Calculated properties

trigonal SrH2SeS (space group P3m1) by r²SCAN+D3(BJ) → density ρ 2.908 g/cm^3, average distance from each atom to its closest neighbor 1.722 angstrom, average distance between each S atom and its closest neighbour 1.343 angstrom, average distance between each Se atom and its closest neighbour 1.459 angstrom
NaAuGeSe2 (space group P2/c) by DFT (r2SCAN) → density ρ 5.831 g/cm^3, average distance from each atom to its closest neighbor 2.567 angstrom, cell length a 7.107 angstrom, b-axis lattice constant 4.945 angstrom, lattice parameter c 7.426 angstrom, angle between the a and c axes of the conventional cell 100.5 degrees
Y4Ge2BrCl3 (space group Cm) by r²SCAN+D3(BJ) → density ρ 4.229 g/cm^3, average distance from each atom to its closest neighbor 2.830 angstrom, cell length a 20.02 angstrom, b-axis lattice constant 4.081 angstrom, lattice parameter c 7.061 angstrom, angle between the a and c axes of the conventional cell 110.7 degrees
trigonal tin silicide SnSi5 (space group P3m1) by DFT-PBEsol → density ρ 3.234 g/cm^3, average distance from each atom to its closest neighbor 2.384 angstrom, cell length a 3.966 angstrom, lattice parameter c 9.769 angstrom, ⟨d⟩ from the Sn site to its 4 NNs 2.527 angstrom
hexagonal intermetallic Mg3Zn2Ag3 (space group P-62m) by DFT (r2SCAN) → density ρ 6.177 g/cm^3, average distance from each atom to its closest neighbor 2.734 angstrom, cell length a 7.045 angstrom, lattice parameter c 3.297 angstrom, ⟨d⟩ from the Zn site to its 11 NNs 2.837 angstrom
monoclinic intermetallic HfMnFe6Al4 (space group C2/m) by DFT-PBEsol → density ρ 7.856 g/cm^3, average distance from each atom to its closest neighbor 2.462 angstrom, cell length a 8.157 angstrom, b-axis lattice constant 5.762 angstrom, lattice parameter c 6.414 angstrom, angle between the a and c axes of the conventional cell 108.5 degrees
orthorhombic indium aluminum antimonide InAl3Sb4 (space group Pmm2) by DFT (r2SCAN) → density ρ 4.607 g/cm^3, average distance from each atom to its closest neighbor 2.691 angstrom, cell length a 4.432 angstrom, b-axis lattice constant 8.870 angstrom, lattice parameter c 6.261 angstrom, ⟨d⟩ from the Sb site to its 4 NNs 2.715 angstrom
rhombohedral In4BP5 (space group R3m) by DFT (r2SCAN) → density ρ 4.503 g/cm^3, average distance from each atom to its closest neighbor 2.383 angstrom, cell length a 4.013 angstrom, lattice parameter c 49.57 angstrom, ⟨d⟩ from the In site to its 4 NNs 2.515 angstrom
MnCo2Sn (space group Fm-3m), +1.5% uniaxial strain along [110] by DFT (r2SCAN) → density ρ 9.118 g/cm^3, average distance from each atom to its closest neighbor 2.570 angstrom, min. Co–1NN distance 2.568 angstrom, largest Co–ligand distance in the first coordination shell 2.599 angstrom, mean transverse normal strain -0.376 %
tetragonal potassium aluminum thallium telluride K2AlTlTe4 (space group I-42m) by hybrid DFT (HSE06) → density ρ 4.923 g/cm^3, average distance from each atom to its closest neighbor 2.928 angstrom, cell length a 8.722 angstrom, lattice parameter c 7.271 angstrom, mean nearest-neighbour (NN) distance of thallium for a coordination number of 4 2.872 angstrom, mean nearest-neighbour (NN) distance of aluminum for a coordination number of 4 2.656 angstrom
orthorhombic BAl2InN3P (space group Amm2) by DFT (r2SCAN) → density ρ 4.270 g/cm^3, average distance from each atom to its closest neighbor 1.812 angstrom, cell length a 3.250 angstrom, b-axis lattice constant 6.614 angstrom, lattice parameter c 9.139 angstrom, mean nearest-neighbour (NN) distance of aluminum for a coordination number of 3 1.894 angstrom
tetragonal intermetallic ZrPtCoZn (space group I-4m2) by DFT (r2SCAN) → density ρ 11.06 g/cm^3, average distance from each atom to its closest neighbor 2.715 angstrom, cell length a 4.433 angstrom, lattice parameter c 6.273 angstrom, ⟨d⟩ from the Co site to its 8 NNs 2.715 angstrom
ScCdPt2In2 (space group P-4m2) by DFT (r2SCAN) → density ρ 9.847 g/cm^3, average distance from each atom to its closest neighbor 2.761 angstrom, cell length a 4.532 angstrom, lattice parameter c 6.381 angstrom, ⟨d⟩ from the Sc site to its 4 NNs 2.742 angstrom
monoclinic Ba4AsSe2F (space group P2/m) by hybrid DFT (HSE06) → density ρ 4.807 g/cm^3, average distance from each atom to its closest neighbor 3.166 angstrom, cell length a 7.848 angstrom, b-axis lattice constant 4.663 angstrom, lattice parameter c 7.979 angstrom, angle between the a and c axes of the conventional cell 108.6 degrees
tetragonal Mn4Ce4SiGe3 (space group I4mm) by DFT-PBEsol → density ρ 7.707 g/cm^3, average distance from each atom to its closest neighbor 2.533 angstrom, cell length a 5.872 angstrom, lattice parameter c 12.82 angstrom, mean nearest-neighbour (NN) distance of silicon for a coordination number of 4 2.361 angstrom, mean nearest-neighbour (NN) distance of germanium for a coordination number of 4 2.430 angstrom
MnAlGe (space group Pnma) by DFT (r2SCAN) → density ρ 6.669 g/cm^3, average distance from each atom to its closest neighbor 2.518 angstrom, cell length a 6.185 angstrom, b-axis lattice constant 3.109 angstrom, lattice parameter c 8.005 angstrom, ⟨d⟩ from the Ge site to its 14 NNs 2.746 angstrom [experimental value: MnAlGe (tetragonal, P4/nmm): density = 5.65 g/cm³]
SrSn2Se3 (space group P-3m1) by DFT-PBEsol → density ρ 5.574 g/cm^3, average distance from each atom to its closest neighbor 3.021 angstrom, cell length a 4.284 angstrom, lattice parameter c 10.53 angstrom, ⟨d⟩ from the Sr site to its 6 NNs 3.076 angstrom
Ca3Mg3Ge2O2 (space group Fmm2) by DFT (r2SCAN) → density ρ 3.418 g/cm^3, average distance from each atom to its closest neighbor 2.333 angstrom, cell length a 8.959 angstrom, b-axis lattice constant 9.265 angstrom, lattice parameter c 8.671 angstrom, mean nearest-neighbour (NN) distance of calcium for a coordination number of 2 2.345 angstrom
trigonal intermetallic Ti2VRh9 (space group P-3m1) by DFT (r2SCAN) → density ρ 10.79 g/cm^3, average distance from each atom to its closest neighbor 2.672 angstrom, cell length a 5.380 angstrom, lattice parameter c 6.589 angstrom, mean nearest-neighbour (NN) distance of titanium for a coordination number of 12 2.696 angstrom, mean nearest-neighbour (NN) distance of vanadium for a coordination number of 12 2.678 angstrom
TbSBr (space group Pmmn) by rVV10 (remark: not the ground state) → density ρ 5.085 g/cm^3, average distance from each atom to its closest neighbor 2.782 angstrom, cell length a 4.129 angstrom, b-axis lattice constant 5.412 angstrom, lattice parameter c 7.918 angstrom, ⟨d⟩ from the Tb site to its 6 NNs 2.792 angstrom [experimental value: TbSBr (monoclinic, P21/c): density = 5.79 g/cm³ (X-ray density)]
trigonal Sr3STe2 (space group P-3m1) by DFT (r2SCAN) → density ρ 4.458 g/cm^3, average distance from each atom to its closest neighbor 3.214 angstrom, cell length a 4.578 angstrom, lattice parameter c 11.29 angstrom, ⟨d⟩ from the Sr site to its 6 NNs 3.247 angstrom
monoclinic tantalum titanium germanide TaTiGe2 (space group P2/m) by DFT (r2SCAN) → density ρ 9.523 g/cm^3, average distance from each atom to its closest neighbor 2.611 angstrom, cell length a 2.994 angstrom, b-axis lattice constant 3.771 angstrom, lattice parameter c 5.959 angstrom, angle between the a and c axes of the conventional cell 104.2 degrees
tetragonal HfTiCN (space group P4mm) by DFT (r2SCAN) → density ρ 9.477 g/cm^3, average distance from each atom to its closest neighbor 2.187 angstrom, cell length a 3.147 angstrom, lattice parameter c 8.928 angstrom, ⟨d⟩ from the Hf site to its 6 NNs 2.228 angstrom
TiRh2 (space group P63/mmc) by DFT (r2SCAN) → density ρ 9.865 g/cm^3, average distance from each atom to its closest neighbor 2.544 angstrom, cell length a 4.292 angstrom, lattice parameter c 5.354 angstrom, ⟨d⟩ from the Ti site to its 11 NNs 2.699 angstrom
rhombohedral magnesium yttrium niobium oxide Mg2YNbO6 (space group R3) by DFT (r2SCAN) → density ρ 4.674 g/cm^3, average distance from each atom to its closest neighbor 2.006 angstrom, cell length a 5.309 angstrom, lattice parameter c 14.26 angstrom, ⟨d⟩ from the Y site to its 6 NNs 2.279 angstrom
In2GaSe3 (space group C2/m) by r²SCAN+D3(BJ) → density ρ 5.342 g/cm^3, average distance from each atom to its closest neighbor 2.548 angstrom, cell length a 16.95 angstrom, b-axis lattice constant 3.922 angstrom, lattice parameter c 10.21 angstrom, angle between the a and c axes of the conventional cell 100.9 degrees
orthorhombic scandium ruthenium phosphide Sc2RuP (space group Amm2) by DFT-PBEsol → density ρ 5.406 g/cm^3, average distance from each atom to its closest neighbor 2.559 angstrom, cell length a 3.766 angstrom, b-axis lattice constant 3.684 angstrom, lattice parameter c 9.830 angstrom, ⟨d⟩ from the Sc site to its 7 NNs 2.751 angstrom
tetragonal lithium gallium telluride (space group P-4m2) by DFT (r2SCAN) → density ρ 4.646 g/cm^3, average distance from each atom to its closest neighbor 2.667 angstrom, cell length a 4.262 angstrom, lattice parameter c 6.531 angstrom, ⟨d⟩ from the Te site to its 4 NNs 2.685 angstrom
L12 Pd3Fe, biaxially strained by +4.5% in the (110) plane by DFT (r2SCAN) → density ρ 10.22 g/cm^3, average distance from each atom to its closest neighbor 2.649 angstrom, min. Pd–1NN distance 2.649 angstrom, largest Pd–ligand distance in the first coordination shell 2.852 angstrom, lattice strain perpendicular to the (110) planes -2.945 %
rhombohedral LaBa2SbO6 (space group R-3) by DFT-PBEsol → density ρ 6.594 g/cm^3, average distance from each atom to its closest neighbor 2.185 angstrom, cell length a 6.115 angstrom, lattice parameter c 14.73 angstrom, ⟨d⟩ from the La site to its 6 NNs 2.346 angstrom
trigonal strontium zinc cadmium fluoride SrZnCdF6 (space group P312) by hybrid DFT (HSE06) → density ρ 4.491 g/cm^3, average distance from each atom to its closest neighbor 2.115 angstrom, cell length a 5.595 angstrom, lattice parameter c 5.174 angstrom, mean nearest-neighbour (NN) distance of zinc for a coordination number of 6 2.051 angstrom, mean nearest-neighbour (NN) distance of cadmium for a coordination number of 6 2.229 angstrom
rhombohedral cadmium hafnium nitride CdHfN2 (space group R-3m) by hybrid DFT (HSE06) → density ρ 10.48 g/cm^3, average distance from each atom to its closest neighbor 2.275 angstrom, cell length a 3.284 angstrom, lattice parameter c 16.23 angstrom, ⟨d⟩ from the Cd site to its 6 NNs 2.457 angstrom